DFT results

formula  case  method  remark  ⁶⁷Zn quadrupole coupling constant (C_Q) [MHz]  quadrupolar asymmetry parameter ηQ
non-crystalline Ga-Zn oxide of metal composition Ga:Zn = 1:5  Zn atom (bonded to 4 O; 3.44 Å from the defect) at an O vacancy with one H 2.3 Å away (charge -1; as H on metal; the missing O was bonded to 2 Ga and 1 Zn; the metals nearest to the vacant site are Ga at 1.6 Å, Ga at 1.8 Å, Zn at 2.5 Å, Zn at 2.9 Å and Zn at 3.3 Å)  DFT (r2SCAN)  such values missed their lab check; a learned potential made the glass; metals trap two of the electrons, and in HSE06 such forms are almost never as stable as charge +1  -16.9  0.84